(0001) Be₂MnSi surface [R3m, No. 160]
functional: PBEsol
surface energy σ: 1.96 J/m^2

(130) Ga₉Ni₂Sr₃ surface [Immm, No. 71], without spin polarization
functional: r2SCAN+rVV10
surface energy σ: 0.97 J/m^2

BiLa₃O₂ [I4/mmm, No. 139]
functional: HSE06
calculated bandgap energy: 0.00 eV

rock-salt BiY [Fm3̄m, No. 225]
functional: r2SCAN+rVV10
remark: metallic, and in good metals electrons carry most of the heat
κe at room temperature (Wiedemann–Franz, r2SCAN): 28.00 W/(m·K)
average sound velocity vm: 2.35 km s⁻¹
max. P-wave velocity VP over all directions: 4.30 km s⁻¹
lowest elastic wave velocity along any direction: 1.79 km s⁻¹
Zac (polycrystalline): 29.6 MRayl
κ_min (Cahill, 300 K): 0.44 W/(m·K)